First-principles data

compound, space group, system, functional, result
Ca2PdAu, P2_1/m, "(010) surface, slab thickness = 4.5 Å", MS0, calculated band gap E_g 0.00 eV
W3MoS5Te3, P3m1, "Sb_{W} center (site 1 of 3), substitution level 1/9", r2SCAN+rVV10, substitutional energy 4.49 eV
Fe6Co, R-3m, "(0001) surface, 17.0 Å film", PBEsol, average nearest-neighbor distance 2.378 Å; separation of the film's two opposite outermost atomic planes 15.89 Å; shortest interatomic distance d_min 2.305 Å
ordered CdS0.5Se0.5, P-1, -, r²SCAN, calculated widest band gap in the vicinity of the Fermi level 0.276 eV; calculated E_LUMO − E_HOMO 0.276 eV